Simulation summary

Hf(CH3)2Cp2 adsorbed on Hf/N-terminated HfN(100) | rev-vdW-DF2 (remark: the program warned about an electronic state) | nearest-neighbour C_ads–Hf_surf distance: 2.81 Å | longest Hf–C bond in the adsorbed species: 2.53 Å | C–C bond length in the adsorbate: 1.42 Å
clean monoclinic HfO₂(1̄11) substrate after CO₂ adsorption, coverage 0.76 per nm², intact | r²SCAN+rVV10 | shortest interfacial C-Hf bond, adsorbate C to substrate Hf: 2.52 Å | shortest interfacial O-Hf bond, adsorbate O to substrate Hf: 2.20 Å | shortest interfacial C-O bond, adsorbate C to substrate O: 1.33 Å | largest change in carbon-oxygen bond length on adsorption: 0.108 Å